{"compound": "CuAgCo2", "space_group": "#160", "system": "(11-20) slab, slab thickness = 6.5 Å", "method": "hybrid DFT (HSE06)", "magnetic moment per atom [μ_B/atom]": 1.00}
{"compound": "SrRhGeSi2", "space_group": "I4mm", "method": "BLYP", "DOS within ~0.4 eV of EF [states/eV per atom]": 0.383}
{"compound": "NiCo3Rh2", "space_group": "#156", "system": "(11-20) slab, slab thickness = 6.4 Å", "method": "DFT (PBEsol)", "γ_surf [J m⁻²]": 2.73}
{"compound": "ScPdSi", "space_group": "P31m", "system": "neutral Sc interstitial, 27-atom cell, from the pure elements", "method": "r2SCAN+SOC", "remark": "doubtful: it includes the strain energy of another functional's geometry", "formation energy [eV]": 3.40}
{"compound": "IrLi6KO6", "space_group": "#166", "system": "neutral missing oxygen atom, calculated in a cell of 28 atoms", "method": "DFT (r2SCAN)", "average displacement of first-nearest-neighbor atoms away from the defect site [Å]": 0.041, "greatest distance moved by any host atom [Å]": 0.552}
{"compound": "Ga3In2AlAs2Sb4", "space_group": "#21", "method": "SevenNet-l3i5 (machine-learned potential)", "remark": "doubtful: the cell and its end members may not have kept one structure", "energy of mixing ΔE_mix (reference states: In3Ga3As2Sb4 and Al3Ga3As2Sb4, both in space group C222) [meV/atom]": 5.897}
{"compound": "Cu3Sc3SeS5", "space_group": "#157", "method": "vdW-DF2", "computed energy band gap [eV]": 1.00}
{"compound": "CuPd3Pt2", "space_group": "#123", "system": "(110) slab, slab thickness = 3.9 Å", "method": "HSEsol", "work function Φ [eV]": 5.35}